First-principles data

DFT-r2SCAN run on Ga3AlP4 (I-42m), neutral Al vacancy, Al-rich finished: unrelaxed formation energy = 5.28 eV, change of net moment = 3 μB
r2SCAN+rVV10 with HSE06 band edges run on CdAl4Sb4S (R3m), interstitial H finished: transition level above valence band (+1/-1) = 0.48 eV, transition level below conduction band (+1/-1) = 0.87 eV